Computed values

HSE06@PBE predicts that Na2WO4 (sodium tungstate) (Fd-3m) (+2.4% biaxial strain in the (001) plane, other dimensions held) has a calculated smallest direct gap of 6.292 eV. r²SCAN predicts that MoNb3N4 (Pmm2) has a density of states within about 0.2 eV of the Fermi level of 0.256 states/eV per atom. Experiment gives SnO2 (rutile, P42/mnm) a band gap of 3.7 eV. HSE gives SnO2 (tin dioxide) (P6_222) a calculated smallest direct gap of 3.743 eV. GGA-PBEsol predicts that a two-dimensional (2D) nanosheet of PdTa2S6 (+1% biaxial strain in its plane) has a density of states within about 0.2 eV of the Fermi level of 0.155 states/eV per atom, an energy relative to the unstrained cell of 2.106 meV/atom and a mean in-plane stress, positive in tension of 1.101 N/m. GGA-PBEsol gives Al2AsSb (R3m) a hole mass (harmonic mean over directions) of 0.201 m_e. GGA-PBEsol predicts that Sn2GePb7 (Imm2) has a calculated band gap of 0.0 eV. revTPSS predicts that Ir5La (P6/mmm) (on the lattice of LaCu5) has a density of states within about 0.2 eV of the Fermi level of 1.050 states/eV per atom. r2SCAN+D3(BJ) predicts that beta-germanium tetrabromide (+3% biaxial strain in the (001) plane) has a calculated smallest direct gap of 3.436 eV. HSE predicts that Ge2N2O (Cmc21) has a calculated band gap of 4.1 eV. DFT-LDA predicts that Cs3BrI2 (P4/mmm) (+1.5% biaxial strain in the (001) plane) (remark: without LO-TO splitting) has a top optical phonon of 95 cm⁻¹. mBJ predicts that CdSiN2 (R3m) (remark: doubtful: the gap is so narrow that the bands may be crossed or inverted) has a calculated smallest direct gap of 0.047 eV. LDA (VWN) gives Ni2FeMn (Pmmm) (-1% biaxial strain in the (001) plane) a density of states within about 0.4 eV of the Fermi level of 1.076 states/eV per atom and a largest spin moment on one atom of 2.560 μB. TPSS predicts that NbSiC2 (R3m) has a density of states within about 0.2 eV of the Fermi level of 0.449 states/eV per atom and a mean Fermi velocity of 3.417 10⁵ m/s. GGA-PBEsol predicts that ZnMnS2 (P-3m1) (on the lattice of MnZnSe2) has a net moment of 1.2 μB per atom. r²SCAN gives Pb2ZrTiO6 (R3m) (+1% biaxial strain in the (0001) plane) a lattice constant a of 5.792 Å, a lattice constant c of 14.15 Å, a density of 7.870 g/cm³, a mean distance to the nearest neighbour of 2.055 Å, a shortest distance from Ti to its first shell of neighbours of 1.893 Å and a longest distance from Ti to its first shell of neighbours of 2.102 Å. GGA-PBEsol predicts that a sheet of AlGa5Se6 (+1.5% biaxial strain in its plane) has a calculated band gap of 1.5 eV.